Simulation summary

Tersoff (force field) predicts that hexagonal-diamond Ge (P63/mmc) has a bulk modulus B_0 of 76 GPa. As measured, Ge (Fd-3m) has a bulk modulus of 77 GPa (298 K). PBE+U gives Sr2V4O9F2 (C2/m) a volume per atom of 12.4 Å³ per atom. LDA predicts that Ta2TiN3 (P-6m2) (at 4 GPa) has a volume per atom of 10.0 Å³ per atom. rev-vdW-DF2 gives InB2N3 (C2/m) a volume per atom of 10.6 Å³ per atom. SevenNet-0 (machine-learned potential) predicts that titanium orthosilicate (P21) has a formation enthalpy of -2.96 eV per atom. WC predicts that CaPbHfTiO6 (Pm) (P = 6 GPa) (remark: doubtful: the cells may differ in a second way, such as a distortion that only some of them made, so their differences needn't come from the stated change) has a harmonic mean of the directional hole effective masses of 1.482 m_0. r2SCAN gives TiVO4 (Pnc2) (-3% uniaxial strain parallel to [001]) (remark: doubtful: the run may have ended in a false, metastable or unconverged electronic or spin state) a volume per atom of 9.9 Å³ per atom. r2SCAN predicts that PdNiGe2 (Pmn21) (under biaxial strain of +2.25% in the (001) plane, other dimensions fixed) has a calculated VBM–CBM gap of 0.00 eV.